Computed values

When spinel In2CdSe4 (space group Fd-3m) is calculated with PET-OMat-S (machine-learned potential), the V/N is 27.7 A^3/atom.
When ZrTa₃C₄ (space group R3̄m) is calculated with GGA-PBEsol, the V/N is 11.3 A^3/atom.